According to r2SCAN, Eu-151 Moessbauer spectrometry of CdEuO7P2 in P-1, triclinic has a Eu Mössbauer shift δ (w.r.t. EuF3) of -13.8 mm/s, a Eu quadrupole coupling constant of -11.69 mm/s, a Vzz at the Eu nucleus of -9.30 ×10²¹ V/m² and a Eu quadrupolar asymmetry parameter ηQ of 0.80.
According to r2SCAN, Ca2Ir3RhSb4 in P-4m2, tetragonal has a magnitude of the Rh spin magnetic moment with spin-orbit coupling of 0.22 Bohr magnetons and a net spin moment with SOC of 0.35 μB per formula unit.
According to r2SCAN, Au-197 Moessbauer spectrometry of Heusler Au2InLa in Fm-3m, cubic has a gold quadrupole splitting Δ of 0.00 mm/s.
According to r2SCAN, EuLaRu4Si4 in P4/mmm, tetragonal has a 5d-projected electron count per La site in the occupied bands of 2.1, an EF-referenced center of mass of the occupied La 5d partial DOS of -2.84 eV, a 4f-projected electron count per La site in the occupied bands of 0.2, an EF-referenced center of mass of the occupied La 4f partial DOS of -2.00 eV, a 5d-projected electron count per Eu site in the occupied bands of 1.7 and an EF-referenced center of mass of the occupied Eu 5d partial DOS of -3.31 eV.